{"formula": "In3AlN3As", "sg": "Pm", "xc": "SOGGA11", "density of states within about 0.2 eV of the Fermi level [states/eV per atom]": 0.163}
{"formula": "Ti₄ZrN₄", "sg": "#87", "case": "keeping the Hf₄ZrN₄ lattice", "xc": "HSEsol", "density of states within about 0.2 eV of the Fermi level [states/eV per atom]": 0.434}
{"formula": "Lu₃SnC", "sg": "#221", "xc": "MS0", "density of states within about 0.2 eV of the Fermi level [states/eV per atom]": 0.383}
{"formula": "HfPd4Au", "sg": "F-43m", "xc": "DFT (r2SCAN)", "density of states within about 0.2 eV of the Fermi level [states/eV per atom]": 0.400, "Drude plasma energy (mean over directions) [eV]": 4.097, "resistivity times mean free path, ρλ (mean over directions) [10⁻¹⁶ Ω m²]": 15.02}
{"formula": "Ba₂YS₃", "sg": "#164", "xc": "DFT-PBEsol", "density of states within about 0.2 eV of the Fermi level [states/eV per atom]": 0.285, "shear modulus (Hill average) [GPa]": 35.16, "Young's modulus (Hill average) [GPa]": 88.66, "elastic constant C11 [GPa]": 100.6, "elastic constant C12 [GPa]": 30.95, "elastic constant C13 [GPa]": 47.50}
{"formula": "InGa₂AsSb₂", "sg": "#156", "xc": "hybrid DFT (HSE06)", "density of states within about 0.2 eV of the Fermi level [states/eV per atom]": 0.043}
{"formula": "Sr₂MnO₂Cl₂", "sg": "#139", "case": "uniaxial [001] strain of +1.6%", "xc": "DFT (LDA)", "density of states within about 0.2 eV of the Fermi level [states/eV per atom]": 0.340, "spin polarisation near the Fermi level [%]": -73.39, "largest spin moment on one atom [μB]": 3.799}
{"formula": "EuCu₂Sn₂", "sg": "#12", "case": "keeping the CaCu₂Sn₂ lattice", "xc": "DFT (r2SCAN)", "remark": "doubtful", "density of states within about 0.2 eV of the Fermi level [states/eV per atom]": 0.954}
{"formula": "TaMo₆", "sg": "#166", "case": "-2% isotropic strain within the (0001) plane", "xc": "DFT (r2SCAN)", "density of states within about 0.2 eV of the Fermi level [states/eV per atom]": 0.460, "energy relative to the unstrained cell [meV/atom]": 16.40, "mean in-plane stress, positive in tension [GPa]": -8.320}
{"formula": "CoPdNi₄", "sg": "#156", "case": "uniaxial [11-20] strain of +1.2%", "xc": "DFT (LDA)", "density of states within about 0.2 eV of the Fermi level [states/eV per atom]": 1.511, "spin polarisation near the Fermi level [%]": -73.96, "largest spin moment on one atom [μB]": 1.675}
{"formula": "La₃SnC", "sg": "#44", "case": "keeping the La₃SnO lattice", "xc": "hybrid DFT (HSE06)", "density of states within about 0.2 eV of the Fermi level [states/eV per atom]": 0.595}
{"formula": "CaPdAgZn", "sg": "#160", "xc": "vdW-DF", "density of states within about 0.2 eV of the Fermi level [states/eV per atom]": 0.386, "mean Fermi velocity [10⁵ m/s]": 8.336}
{"formula": "MgMoAu₂", "sg": "#123", "xc": "DFT-PBEsol", "remark": "doubtful", "density of states within about 0.2 eV of the Fermi level [states/eV per atom]": 0.504}
{"formula": "Hf₂Sn", "sg": "#139", "xc": "HSE12s", "density of states within about 0.2 eV of the Fermi level [states/eV per atom]": 0.346, "mean Fermi velocity [10⁵ m/s]": 4.304}
{"formula": "Al₂Ga₂NAs₃", "sg": "#25", "xc": "DFT-PBEsol", "density of states within about 0.2 eV of the Fermi level [states/eV per atom]": 0.036}
{"formula": "SrFePtP₂", "sg": "#119", "xc": "optB88-vdW", "density of states within about 0.2 eV of the Fermi level [states/eV per atom]": 0.651}
{"formula": "HgP₂", "sg": "#194", "xc": "DFT (LDA)", "density of states within about 0.2 eV of the Fermi level [states/eV per atom]": 0.175}
{"formula": "SnGeSi", "sg": "#164", "case": "under +3.6% shear between [11-20] and [1-100]", "xc": "vdW-DF3-opt2", "density of states within about 0.2 eV of the Fermi level [states/eV per atom]": 0.049}
{"formula": "TaRhAu₂", "sg": "#123", "xc": "DFT-PBEsol", "density of states within about 0.2 eV of the Fermi level [states/eV per atom]": 1.166, "mean Fermi velocity [10⁵ m/s]": 2.637, "shear modulus (Hill average) [GPa]": 52.99, "Young's modulus (Hill average) [GPa]": 147.6, "elastic constant C11 [GPa]": 317.8, "elastic constant C12 [GPa]": 158.4}
{"formula": "In₂NAs", "sg": "#160", "case": "keeping the In₂NP lattice", "xc": "PBEsol+SOC", "density of states within about 0.2 eV of the Fermi level [states/eV per atom]": 0.158, "mean Fermi velocity [10⁵ m/s]": 3.590}
{"formula": "V₃Rh₂Pt", "sg": "#123", "xc": "DFT (LDA)", "density of states within about 0.2 eV of the Fermi level [states/eV per atom]": 1.078}
{"formula": "Ti₃W₅", "sg": "#229", "xc": "DFT (LDA)", "density of states within about 0.2 eV of the Fermi level [states/eV per atom]": 1.211}
{"formula": "CaPt3P", "sg": "I4mm", "xc": "DFT-PBEsol", "density of states within about 0.2 eV of the Fermi level [states/eV per atom]": 0.560, "shear modulus (Hill average) [GPa]": 59.38, "Young's modulus (Hill average) [GPa]": 159.1, "elastic constant C11 [GPa]": 213.4, "elastic constant C12 [GPa]": 131.8, "elastic constant C13 [GPa]": 131.8}
{"formula": "NbCu₄", "sg": "#87", "xc": "hybrid DFT (HSE06)", "density of states within about 0.2 eV of the Fermi level [states/eV per atom]": 0.497, "elastic constant C11 [GPa]": 208.1, "elastic constant C12 [GPa]": 142.2, "elastic constant C13 [GPa]": 117.7, "elastic constant C33 [GPa]": 220.0, "elastic constant C44 [GPa]": 44.25}